First-principles data

magnesium boron nitride (Mg3BN3) [P4/mmm, No. 123], (1 1 0) slab, 4.4 Å slab
functional: HISS
calculated VBM–CBM gap: 2.51 eV

KSmPdO3(1 0 0) surface [C2/m, No. 12], 6.3 Å slab
functional: HSE12
calculated VBM–CBM gap: 2.99 eV

Ti2HfIr2CoAlGa [I2_12_12_1, No. 24]
functional: HSE06 hybrid DFT
calculated VBM–CBM gap: 0.00 eV

VCo8 [I4/mmm], (110) surface, 5.2 Å film
functional: PBEsol+DMFT
calculated VBM–CBM gap: 0.00 eV

MoRu4Al3(1 0 0) surface [I4/mmm, No. 139], 8.5 Å slab
functional: HSE06 hybrid DFT
calculated VBM–CBM gap: 0.00 eV

Hf2PtGa2 [C2/m, No. 12]
functional: HSE06 hybrid DFT
calculated VBM–CBM gap: 0.00 eV

Ga2AlBAs4(11-20) surface [R3m, No. 160], 9.6 Å slab
functional: sX-LDA
calculated VBM–CBM gap: 1.01 eV

Mn2CoNi3Au2N [Fmm2, No. 42]
functional: DFT-LDA
calculated VBM–CBM gap: 0.00 eV

Bi3GaO6(0 0 1) surface [P2_1/c, No. 14], 4.1 Å slab
functional: HISS+SOC
remark: doubtful: the cell's symmetry or starting geometry may have kept it from a lower structure
calculated VBM–CBM gap: 2.68 eV

MgSc2O [R3m, No. 160]
functional: HSE06 hybrid DFT
calculated VBM–CBM gap: 0.00 eV

Zn2AlInN2O2 [Pc]
functional: HSE06 hybrid DFT
calculated VBM–CBM gap: 2.27 eV

La3AlTl3Sn2 [Cm, No. 8]
functional: r2SCAN meta-GGA
calculated VBM–CBM gap: 0.00 eV